DFT results

Crystal & Case & Theory & Effective coordination number of V & Mean bond length of V [Å] & Effective coordination number of Zr & Mean bond length of Zr [Å] & Effective coordination number of O & Mean bond length of O [Å] \\
\hline
tetragonal P42/nmc ZrO2 with V substituting 3.12% of the cation sites and N substituting 1.56% of the anion sites & σ = 0, single SQS configuration, Zr31VO63N & r²SCAN+rVV10 & 3.9 & 1.776 & 6.6 & 2.152 & 3.2 & 2.137 \\